DFT results

* Si$_3$C in #115: DFT (r2SCAN) density of states within about 0.2 eV of the Fermi energy 0.085 states/eV per atom